{"formula": "am-HfO2 with a surface OH concentration of 6.7 per nm²", "case": "surface Hf atom (bonded to 6 O, and to I of the adsorbate; 3.1 Å below the adsorbate-free surface's top heavy atom) beside intact adsorbed TiI4, surface coverage 0.84 nm⁻²", "xc": "r2SCAN ΔSCF on r2SCAN+rVV10 geometries", "remark": "its lab check passed, but had no case like this; one small patch, and a learned potential made the glass; its calibration, in a metal, may not carry over; less sure for a transition metal in a compound", "Hf 4f7/2 binding energy (referenced to the vacuum level of the adsorbate-free surface, calibrated to one measured line) [eV]": 20.88}
{"formula": "unmodified aluminum (111)", "case": "ordered monolayer of the carboxylic acid C13H26O2 (R-COOH → RCOO* + ½ H2, R = dodecyl)", "xc": "optB88-vdW on rev-vdW-DF2 geometries", "remark": "not checked against measurements; a thicker slab binds a little more weakly; a small difference, which magnifies errors", "ΔE per added molecule (3.63 → 4.15 molecules/nm², ΔE < 0 favorable) [eV]": -3.4, "ΔE per added molecule (4.15 → 4.84 molecules/nm², ΔE < 0 favorable) [eV]": -3.1}
{"formula": "amorphous In-Ga-Zn oxide (In:Ga:Zn = 1:2:1)", "case": "O atom (bonded to 1 In, 1 Ga and 2 Zn; 3.95 Å from the defect) at an O vacancy (charge +2; the missing O was bonded to 2 Ga and 2 Zn; nearest metals Ga at 2.1 Å, Zn at 2.2 Å, Zn at 2.5 Å, Ga at 2.6 Å and Ga at 3.4 Å)", "xc": "HSE06 on r2SCAN geometries", "remark": "such values missed their lab check; a learned potential made the glass", "¹⁷O QCC (C_Q) [MHz]": 1.82}
{"formula": "wurtzite AlN", "sg": "P63mc", "case": "Hf on Al's site next to S on N's site, charge +1, spin 1/2, about Cs symmetry, nucleus: N with 3 Al at 1.86 to 1.88 Å and 1 Hf at 2.11 Å, 2.11 Å from the atom with the most spin", "xc": "PBEsol on HSE06 geometries", "isotropic hyperfine parameter A_iso of ¹⁴N [MHz]": -1.24, "nitrogen-14 anisotropic hyperfine parameter (A∥ − a)/2 [MHz]": 2.06, "¹⁴N NQCC [MHz]": -0.63, "spin density integrated over the atom's Voronoi cell [electrons]": 0.054}